With vdW-DF2, we obtain for adsorbed HI on clean NiAl(110) (molecular adsorbate, areal density 1.08 nm⁻²) (remark: the same calculation in r2SCAN+rVV10 missed its lab check; at best metastable, as a reacted form is lower in r2SCAN+rVV10) an E_ads (negative for stable adsorption) of -0.26 eV. Calculations on adsorbed NH3 on a hydroxylated α-Al2O3(1-102) slab with 4.1 terminal OH and 4.1 bridging OH per square nanometre (molecular adsorbate, areal density 0.82 nm⁻²) with rev-vdW-DF2//r2SCAN+rVV10 (remark: not checked against measurements) yield an E_ads (negative for stable adsorption) of -1.79 eV. With rev-vdW-DF2, we obtain for surface-bound SiBr2Cl2 on silicon-terminated tetragonal MoSi2(112) (remark: this method missed its lab check) an adsorption energy (negative values indicate binding) of -0.49 eV and a formation energy w.r.t. HCl(g) + SiH4(g) + HBr(g) + H2(g) of -3.55 eV. With HSE06-D3//r2SCAN+rVV10, we obtain for HCl on the clean SrO-terminated tetragonal SrTiO3(001) surface (molecular adsorbate, areal density 0.83 nm⁻²) (remark: not checked against measurements; the real surface's reconstruction is left out; at best metastable, as a reacted form is lower in r2SCAN+rVV10) an E_ads (negative for stable adsorption) of -0.34 eV. Calculations on EtI adsorbed on amorphous SiO2 with 4.1 F per nm² (molecular adsorbate, areal density 0.69 nm⁻²) with r2SCAN+rVV10 (remark: not checked against measurements; one small patch, and a learned potential made the glass; the surface is metastable, as it has a lower form) yield an E_ads (negative for stable adsorption) of -0.47 eV. With r2SCAN+rVV10, we obtain for RuO4 adsorbed on hydroxylated bixbyite Y2O3(111), with 3.1 bridging OH per nm² (coverage 0.52 per nm², intact) (remark: not checked against measurements; the gap nearly closes, so it's sensitive to the cell and method) an E_ads (negative for stable adsorption) of -1.60 eV. Calculations on SiMe3(NMe2) adsorbed on chlorinated monoclinic HfO2(-111), with 2.3 terminal Cl and 6.9 bridging Cl per nm² (molecular adsorbate, areal density 0.76 nm⁻²) with r2SCAN+rVV10 (remark: not checked against measurements) yield an E_ads (negative for stable adsorption) of -0.51 eV. With RPBE//rev-vdW-DF2, we obtain for SiClF3 adsorbed on Si-terminated NiSi2(111) (remark: the same calculation in rev-vdW-DF2 missed its lab check) an adsorption energy (negative values indicate binding) of 0.13 eV and a formation energy w.r.t. HF(g) + SiH4(g) + HCl(g) + H2(g) of -4.03 eV. With r2SCAN+rVV10, we obtain for pyridine* on clean Pt(111) (molecular adsorbate, areal density 0.94 nm⁻²) (remark: this method missed its lab check) an E_ads (negative for stable adsorption) of -2.09 eV. Calculations on N2O adsorbed on Si(110), with one H on each top Si atom (coverage 0.80 per nm², intact) with ωB97M-V//r2SCAN+rVV10 (remark: not checked against measurements; at best metastable, as a reacted form is lower in r2SCAN+rVV10) yield an E_ads (negative for stable adsorption) of -0.17 eV. Calculations on NH3 on GaN(0001) carrying Cl at a 3:4 ratio to the top Ga atoms (molecular adsorbate, areal density 0.95 nm⁻²) with ωB97M-V//r2SCAN+rVV10 (remark: not checked against measurements; distant slab atoms move, so it may depend on the cell's size; the slab has an unscreened polarization field; at best metastable, as a reacted form is lower in r2SCAN+rVV10) yield an E_ads (negative for stable adsorption) of -1.44 eV. Calculations on the CH3CH2OH adsorbate on Ni(111) with optB88-vdW//rev-vdW-DF2 (remark: the same calculation in rev-vdW-DF2 missed its lab check) yield an adsorption energy (negative values indicate binding) of -0.73 eV and an E_f [CH4(g)/H2O(g)/H2(g) reference] of 0.92 eV.